PBEsol+SOC predicts that cubic ZrC (+2.25% biaxial strain in the (001) plane) has a N(E) within ~0.2 eV of EF of 0.151 states/eV per atom and an average electron speed at the Fermi level of 5.354 10⁵ m/s.